First-principles data

crystal, space group, case, measured, method, remark, result
MgGa2GeN4, I-42m, "(100) surface, 11.4 Å film", -, r²SCAN, -, electron affinity χ 5.7 eV
ordered Hf0.5Ti0.5N, R3m, "neutral hafnium-on-titanium antisite defect, pure-element reservoirs, 28-atom supercell", -, r2SCAN+SOC, doubtful: it includes the strain energy of another functional's geometry, defect formation energy 0.0 eV
Sn4PtS8Se2, Cm, "2D slab, thickness 1 layer", -, rVV10, -, E_form -0.4 eV/atom
Ru4Cu3Al7 intermetallic, P4/mmm, "gallium incorporated on the aluminum sublattice (site 3 of 4), 7.14% Ga doping", -, PBEsol, -, average DOS within approximately ±0.4 eV of the Fermi level 0.339 states/eV per atom
Si5CGe4, P1, "antimony incorporated on the germanium sublattice (site 4 of 4), 1 of 12 replaced", -, PBEsol, -, average DOS within approximately ±0.4 eV of the Fermi level 0.111 states/eV per atom
C40 TaGe2, -, -, -, HSE06, -, E_form -0.3 eV/atom
Fe5PtPdNi3, P4mm, "(110) surface, 3.7 Å film", -, r²SCAN, doubtful: it includes the strain energy of another functional's geometry, surface energy γ 2.2 J m⁻²
vanadium selenide (V9Se8), P1, -, -, PBEsol, -, volume per atom 16 A^3/atom
RhPtPd4 intermetallic, C2/m, "(001) face, slab thickness = 8.4 Å", -, r2SCAN+SOC, -, work function Φ 5.2 eV
magnesium silver titanium sulfide (MgAg2TiS4), I-4, "bromine incorporated on the sulfur sublattice, 1 of 16 replaced", -, TPSS, -, total spin moment ms of the cell 1 Bohr magnetons; maximum atom-resolved spin moment 0.772 Bohr magnetons
KO3I, P2_1/m, "(010) face, slab thickness = 12.7 Å", -, HSE06@PBE, -, electron affinity χ 2.4 eV
Bi2InS4I, C2/m, "(010) face, slab thickness = 7.9 Å", -, LDA, doubtful: it includes the strain energy of another functional's geometry, surface energy γ 0.5 J m⁻²
WMoSi2, P4mm, "neutral Mo-on-W antisite, 32-atom cell", -, OFR2, -, average DOS within approximately ±0.4 eV of the Fermi level 0.334 states/eV per atom
calcium vanadium oxide (CaV2O6), C2/m, -, formation enthalpy -2335.5 kJ/mol (298 K), HSE06, -, E_form -2.7 eV/atom
HRhS2, Pmn21, "sheet, 1 layer", -, rVV10, -, cleavage energy Ecl 0.4 J m⁻²
Mg5Pd2Cu intermetallic, Pbam, -, -, r2SCAN+rVV10, -, average DOS within approximately ±0.4 eV of the Fermi level 0.314 states/eV per atom
BaSr2Cu, R3m, "neutral Sr vacancy (site 2 of 2), 28-atom cell, from the pure elements", -, HSE06, doubtful: it includes the strain energy of another functional's geometry, defect formation energy 0.7 eV
strontium zirconium selenide (SrZrSe3), Pnma, "(010) face, slab thickness = 5.9 Å", -, HSE06, -, theoretical E_gap 2.3 eV
Rh2CoAl, -, "(11-20) film, about 8 Å thick, with Pt for the outermost Al", -, HSE12, -, average DOS within approximately ±0.2 eV of the Fermi level 0.287 states/eV per atom; spin polarization near EF -12.35 %; maximum atom-resolved spin moment 2.282 Bohr magnetons
GaAl3P2Sb2, Amm2, "lead incorporated on the gallium sublattice, 1 of 4 replaced", -, PBEsol, -, energy of substitution 1.3 eV
B2 RuAl, Pm-3m, "yttrium incorporated on the ruthenium sublattice, 1 of 16 replaced", -, PBEsol, -, average DOS within approximately ±0.4 eV of the Fermi level 0.758 states/eV per atom
rhodium nickel silicide (RhNiSi4), R-3m, -, -, OFR2, doubtful: it includes the strain energy of another functional's geometry, E_form -0.4 eV/atom
ReSeTe, F-43m, -, -, r2SCAN+rVV10, doubtful: it includes the strain energy of another functional's geometry, E_form -0.3 eV/atom
Hg4SSe2Te, I-42m, "neutral S vacancy, 32-atom cell", -, r²SCAN, -, mean outward relaxation of the nearest neighbours around the defect -0.577 angstrom; largest displacement of a host atom 0.578 angstrom
Bi2O2Te, I4/mmm, "magnesium incorporated on the bismuth sublattice, 1 of 10 replaced", -, PBEsol, -, average DOS within approximately ±0.4 eV of the Fermi level 0.160 states/eV per atom
CsZnAs, P-6m2, "(11-20) surface, 10.6 Å film", -, r2SCAN+SOC, -, theoretical E_gap 1.4 eV
CaIr2RhAl4 intermetallic, R-3m, "(10-10) face, slab thickness = 4.9 Å", -, r²SCAN, -, average DOS within approximately ±0.2 eV of the Fermi level 0.486 states/eV per atom
MgCd3S2Se2, R3m, "silver incorporated on the magnesium sublattice, 1 of 4 replaced", -, r²SCAN, -, cell length a 4.209 angstrom; cell parameter along the c axis 41.32 angstrom; average bond length at the dopant site (4 nearest neighbors) 2.589 angstrom; volume change per atom -0.016 %
Ta3W3Mo, R3m, "Re substituting for Mo, 1 in 4", -, r²SCAN, -, cell length a 4.535 angstrom; cell parameter along the c axis 19.50 angstrom; average bond length at the dopant site (14 nearest neighbors) 2.961 angstrom; volume change per atom -0.244 %
La3Rh2AgIn3, P-62m, "(10-10) surface, 6.5 Å film", -, r²SCAN, doubtful, average DOS within approximately ±0.2 eV of the Fermi level 0.653 states/eV per atom
lanthanum antimonide (LaSb2), P4/nmm, "(100) face, slab thickness = 9.0 Å", -, LDA, -, work function Φ 3.4 eV
RhNi3 intermetallic, P6_3/mmc, "(0001) face, slab thickness = 6.1 Å", -, r²SCAN, -, average DOS within approximately ±0.2 eV of the Fermi level 1.273 states/eV per atom; spin polarization near EF -67.32 %; maximum atom-resolved spin moment 1.010 Bohr magnetons